Simulation summary

| compound | system | theory | remark | result |
|---|---|---|---|---|
| polar orthorhombic (Pca21) Hf0.5Zr0.5O2 with Te on 12.5% of the cation sites | stress-free, one quasi-random Hf14Zr14Te4O64 cell, single domain, axis 1 the long one and 3 along the polarization as counted from fluorite | r²SCAN+rVV10 | - | frozen-ion elastic constant C33 414 GPa |
| Si(001)-2×1 with all other surface sites capped by H | band of the scissor of SiH2 bonded to Cl and Ge (one mode per cell) at the reacting site after the step SiH2Cl2(g) → SiH2Cl* + Cl* (at neighbouring atoms of two dimers in one row (bare Ge and bare Ge)), 2.4 nm² per periodic cell | rev-vdW-DF2 | the product may have lower forms | ω_harm 888 cm-1 |
| SeO⁻ + OH channel of dissociative attachment to SeO(OH) in the gas phase | - | B2GP-PLYP-D3(BJ)//ωB97X-D3(BJ) | not checked against measurements | thermochemical onset at 0 K 1.17 eV |
| cyclo[CH2CH2CH2CH2CH] adsorbed on Ni/Si-terminated NiSi(010) (axes b < a < c) | - | RPBE//rev-vdW-DF2 | the same calculation in rev-vdW-DF2 missed its lab check | formation energy relative to CH4(g) and H2(g) 4.47 eV |
| the reaction CH2C(O)CHCHCHCH* → CHCHCHCHC(CH)O* + H* on Ir(211) | - | rev-vdW-DF2 | this method missed its lab check | activation barrier relative to the adsorbed reactant 0.63 eV |
| polar orthorhombic ZrO2 | Ti interstitial defect | DD-RSH-CAM | a lower state may be missing; less sure for a partly filled d or f shell; this method missed its lab check | (3+/4+) thermodynamic transition level above the valence band edge 3.36 eV; (3+/4+) thermodynamic transition level below the conduction band edge 3.11 eV; (2+/3+) thermodynamic transition level above the valence band edge 4.30 eV; (2+/3+) thermodynamic transition level below the conduction band edge 2.17 eV |
| gas-phase reaction InMe2(nBu) → InHMe2 + C4H8 | C4H8: 1-butene | PBE0-D3(BJ) | not checked against measurements | enthalpy of activation at 298 K (one step) 137.0 kJ mol⁻¹; entropy of activation at 298 K and 1 bar (one step) -22 J/(mol K) |
| monolayer MoS2 with 8.6 O per nm² adsorbed | 1.40 nm² slab cell | r²SCAN+rVV10 | a rebuilt layer, which a real surface needn't reach | average Bader atomic charge before the modification, for lifted surface S bonded to 2 of the added O -0.66 e; post-modification mean Bader charge, lifted surface S bonded to 2 added O 2.42 e |